Simulation summary

BaIn (space group Pm-3m) by PET-OMat-S (machine-learned potential) => energy per atom referenced to the P-1 structure 19.41 meV atom⁻¹